First-principles data

crystal & symmetry & system & method & result \\
\hline
wurtzite magnesium telluride & - & - & PBE & lowest optical phonon frequency at Γ (imaginary shown as negative) 39.67 cm⁻¹; ε∞ (isotropic average) 5.480; isotropically averaged refractive index n(λ → ∞) 2.341; birefringence n∥ − n⊥ relative to the optic axis 0.026 \\
Zr3TiN2 & Pm, no. 6 & - & PET-MAD-S 1.6 (machine-learned potential) & lowest optical phonon frequency at Γ (imaginary shown as negative) 68.26 cm⁻¹ \\
TaW2Si6 & C222, no. 21 & - & PET-OMat-S (machine-learned potential) & lowest optical phonon frequency at Γ (imaginary shown as negative) 135.3 cm⁻¹ \\
LiTlCl3 & Fm-3m, no. 225 & - & PBEsol & lowest optical phonon frequency at Γ (imaginary shown as negative) -178.4 cm⁻¹ \\
strontium hydride & Fm-3m, no. 225 & - & r2SCAN & lowest optical phonon frequency at Γ (imaginary shown as negative) 625.1 cm⁻¹ \\
Zn2SSe & P3m1, no. 156 & ε_biax = +1.5% in the (0001) plane & LDA & lowest optical phonon frequency at Γ (imaginary shown as negative) 63.16 cm⁻¹; ε∞ (isotropic average) 6.675; isotropically averaged refractive index n(λ → ∞) 2.584 \\
HfZrWMo3 & R3m, no. 160 & - & PBEsol & lowest optical phonon frequency at Γ (imaginary shown as negative) 131.3 cm⁻¹ \\
wurtzite InSb & P63mc & +1% biaxial strain in the (11-20) plane & PBE & lowest optical phonon frequency at Γ (imaginary shown as negative) 30.58 cm⁻¹ \\